First-principles data

* Yb2WO6 (P2/c): DFT-r2SCAN valence band effective density of states N_v at 300 K 3.4e+20 cm^-3, valence-band separation E_v1 − E_v2 within the VBM spin channel 0.00 eV, depth of the opposite-spin valence-band top below the VBM 0.48 eV
* triclinic Bi2CrMnO6 (P1, #1): r2SCAN+U valence band effective density of states N_v at 300 K 1.9e+20 cm^-3, valence-band separation E_v1 − E_v2 within the VBM spin channel 0.21 eV, depth of the opposite-spin valence-band top below the VBM 1.00 eV
* C8H13BaCoNO10 (P-1): r2SCAN+U+rVV10 valence band effective density of states N_v at 300 K 1.5e+20 cm^-3, valence-band separation E_v1 − E_v2 within the VBM spin channel 0.05 eV, depth of the opposite-spin valence-band top below the VBM 0.46 eV
* monoclinic K2Se6U2V (C2/m, #12): r2SCAN+rVV10 valence band effective density of states N_v at 300 K 1.6e+20 cm^-3, valence-band separation E_v1 − E_v2 within the VBM spin channel 0.16 eV, depth of the opposite-spin valence-band top below the VBM 1.51 eV
* rhombohedral Cr2S3 (R-3): DFT-r2SCAN valence band effective density of states N_v at 300 K 4.8e+19 cm^-3, valence-band separation E_v1 − E_v2 within the VBM spin channel 0.00 eV, depth of the opposite-spin valence-band top below the VBM 0.06 eV
* tetragonal La2Mo2O7 (I41/a, #88): r2SCAN+U valence band effective density of states N_v at 300 K 2e+20 cm^-3, valence-band separation E_v1 − E_v2 within the VBM spin channel 0.03 eV, depth of the opposite-spin valence-band top below the VBM 2.18 eV
* Rb2UCl4F2 (C2/m): r2SCAN+U valence band effective density of states N_v at 300 K 3.5e+20 cm^-3, valence-band separation E_v1 − E_v2 within the VBM spin channel 0.18 eV, depth of the opposite-spin valence-band top below the VBM 1.76 eV
* BaNbF6 (C2/m): DFT-r2SCAN valence band effective density of states N_v at 300 K 1.9e+21 cm^-3
* monoclinic Br8FeK3Rb3 (C2/m, #12): r2SCAN+U+rVV10 valence band effective density of states N_v at 300 K 4.2e+20 cm^-3, valence-band separation E_v1 − E_v2 within the VBM spin channel 0.71 eV, depth of the opposite-spin valence-band top below the VBM 0.41 eV
* rhombohedral Ba3Gd4O9 (R3, #146): DFT-r2SCAN valence band effective density of states N_v at 300 K 5.6e+20 cm^-3, valence-band separation E_v1 − E_v2 within the VBM spin channel 0.03 eV, depth of the opposite-spin valence-band top below the VBM 0.04 eV
* monoclinic Cr3S5Tl (C2/m, #12): DFT-r2SCAN valence band effective density of states N_v at 300 K 2e+19 cm^-3, valence-band separation E_v1 − E_v2 within the VBM spin channel 0.40 eV, depth of the opposite-spin valence-band top below the VBM 0.44 eV
* monoclinic Ba4CuO12Re2 (C2/m, #12): DFT-r2SCAN valence band effective density of states N_v at 300 K 7.6e+20 cm^-3, valence-band separation E_v1 − E_v2 within the VBM spin channel 0.28 eV, depth of the opposite-spin valence-band top below the VBM 0.21 eV
* rhombohedral In3K3O8Ru (R-3m, #166): DFT-r2SCAN valence band effective density of states N_v at 300 K 8.6e+20 cm^-3, valence-band separation E_v1 − E_v2 within the VBM spin channel 1.87 eV, depth of the opposite-spin valence-band top below the VBM 0.65 eV
* C16H12CoN2O4 (Cc): r2SCAN+rVV10 valence band effective density of states N_v at 300 K 2.6e+20 cm^-3, valence-band separation E_v1 − E_v2 within the VBM spin channel 0.00 eV, depth of the opposite-spin valence-band top below the VBM 0.57 eV
* triclinic Mn2O16Ta4Zn3 (P1, #1): r2SCAN+U valence band effective density of states N_v at 300 K 5e+20 cm^-3, valence-band separation E_v1 − E_v2 within the VBM spin channel 0.33 eV, depth of the opposite-spin valence-band top below the VBM 0.06 eV
* monoclinic K3Pu2S6Ti (C2/m, #12): DFT-r2SCAN valence band effective density of states N_v at 300 K 4.7e+20 cm^-3, valence-band separation E_v1 − E_v2 within the VBM spin channel 0.00 eV, depth of the opposite-spin valence-band top below the VBM 1.80 eV
* tetragonal AcCr2LaO8 (I-4m2, #119): r2SCAN+U valence band effective density of states N_v at 300 K 1e+20 cm^-3, valence-band separation E_v1 − E_v2 within the VBM spin channel 2.23 eV, depth of the opposite-spin valence-band top below the VBM 0.08 eV
* rhombohedral K4La3NpTe8 (R-3m, #166): r2SCAN+rVV10 valence band effective density of states N_v at 300 K 4.2e+19 cm^-3, valence-band separation E_v1 − E_v2 within the VBM spin channel 0.00 eV, depth of the opposite-spin valence-band top below the VBM 0.63 eV
* monoclinic CrF5Zn (P21/c, #14): r2SCAN+U valence band effective density of states N_v at 300 K 9.5e+20 cm^-3, valence-band separation E_v1 − E_v2 within the VBM spin channel 0.00 eV, depth of the opposite-spin valence-band top below the VBM 1.56 eV
* UPuCl6 (R-3): r2SCAN+U valence band effective density of states N_v at 300 K 1.4e+21 cm^-3, valence-band separation E_v1 − E_v2 within the VBM spin channel 0.00 eV
* monoclinic La2NpO6 (C2/m, #12): DFT-r2SCAN valence band effective density of states N_v at 300 K 2.3e+20 cm^-3, valence-band separation E_v1 − E_v2 within the VBM spin channel 0.99 eV, depth of the opposite-spin valence-band top below the VBM 0.83 eV
* tetragonal MgMn5O8 (I-4m2, #119): r2SCAN+U valence band effective density of states N_v at 300 K 3e+20 cm^-3, valence-band separation E_v1 − E_v2 within the VBM spin channel 0.02 eV, depth of the opposite-spin valence-band top below the VBM 0.24 eV
* monoclinic C6H8CoO4 (C2/c, #15): r2SCAN+rVV10 valence band effective density of states N_v at 300 K 3.1e+20 cm^-3, valence-band separation E_v1 − E_v2 within the VBM spin channel 0.14 eV, depth of the opposite-spin valence-band top below the VBM 0.63 eV
* MnFe5(PO4)6 (P1): r2SCAN+U valence band effective density of states N_v at 300 K 3e+20 cm^-3, valence-band separation E_v1 − E_v2 within the VBM spin channel 0.65 eV, depth of the opposite-spin valence-band top below the VBM 0.72 eV
* monoclinic Cl2Ni3O10Se4 (C2/m, #12): r2SCAN+U valence band effective density of states N_v at 300 K 5.1e+19 cm^-3, valence-band separation E_v1 − E_v2 within the VBM spin channel 0.13 eV, depth of the opposite-spin valence-band top below the VBM 0.16 eV
* monoclinic C4H12N2NiO6S2 (P21/c, #14): r2SCAN+rVV10 valence band effective density of states N_v at 300 K 1.9e+20 cm^-3, valence-band separation E_v1 − E_v2 within the VBM spin channel 0.00 eV, depth of the opposite-spin valence-band top below the VBM 0.48 eV
* tetragonal AgAu2O4 (I41/a, #88): DFT-r2SCAN valence band effective density of states N_v at 300 K 2e+20 cm^-3, valence-band separation E_v1 − E_v2 within the VBM spin channel 0.14 eV, depth of the opposite-spin valence-band top below the VBM 0.25 eV
* trigonal AlEuO6Te (P312, #149): DFT-r2SCAN valence band effective density of states N_v at 300 K 2.7e+20 cm^-3, valence-band separation E_v1 − E_v2 within the VBM spin channel 0.03 eV, depth of the opposite-spin valence-band top below the VBM 0.35 eV
* Na5CoF8 (Cmmm): r2SCAN+U valence band effective density of states N_v at 300 K 1.2e+21 cm^-3, valence-band separation E_v1 − E_v2 within the VBM spin channel 0.12 eV, depth of the opposite-spin valence-band top below the VBM 0.06 eV
* monoclinic CsO12P3U2 (P21/c, #14): r2SCAN+U valence band effective density of states N_v at 300 K 9.4e+20 cm^-3, valence-band separation E_v1 − E_v2 within the VBM spin channel 0.00 eV, depth of the opposite-spin valence-band top below the VBM 2.08 eV
* orthorhombic Am2(CO3)2(C2O4)·2H2O (Amm2, #38): DFT-r2SCAN valence band effective density of states N_v at 300 K 3.9e+20 cm^-3, valence-band separation E_v1 − E_v2 within the VBM spin channel 0.00 eV, depth of the opposite-spin valence-band top below the VBM 2.23 eV
* monoclinic F6NaTl2W (C2/m, #12): r2SCAN+U valence band effective density of states N_v at 300 K 1.5e+21 cm^-3, valence-band separation E_v1 − E_v2 within the VBM spin channel 0.00 eV, depth of the opposite-spin valence-band top below the VBM 2.57 eV